Computed values

| Crystal | Symmetry | System | Theory | Result |
|---|---|---|---|---|
| Sr5Pd2Sn | Fmmm | - | WC | density of states within about 0.4 eV of the Fermi level 0.534 states/eV per atom |
| rhombohedral Ag₄GeSb₃Te₈ | #166 | neutral antisite germanium on the tellurium sublattice (next to 3 Ag and 3 Sb), calculated in a cell of 32 atoms | optB86b-vdW | density of states within about 0.4 eV of the Fermi level 0.388 states/eV per atom |
| Sc3PtAu2In3 | P31m | Cd substituting for Au, 1 in 6 | mTASK | density of states within about 0.4 eV of the Fermi level 0.329 states/eV per atom |
| Sr4Ti4O11 | Pmm2 | - | r2SCAN | density of states within about 0.4 eV of the Fermi level 0.243 states/eV per atom; spin polarisation near the Fermi level 23.93 %; largest spin moment on one atom 0.335 μB |
| monoclinic W₂P₃ | #12 | - | r2SCAN | density of states within about 0.4 eV of the Fermi level 0.327 states/eV per atom |
| hexagonal AlTi₂N | #194 | phosphorus dopant on a nitrogen site, substitution level 1/8 | r2SCAN+rVV10 | density of states within about 0.4 eV of the Fermi level 0.430 states/eV per atom |
| AlB2-type zirconium diboride | - | niobium dopant on a zirconium site, substitution level 1/8 | TM | density of states within about 0.4 eV of the Fermi level 0.150 states/eV per atom |
| MgCu2O3 | Pmmn | Sb substituting for Mg, 1 in 8 | r2SCAN | density of states within about 0.4 eV of the Fermi level 0.417 states/eV per atom |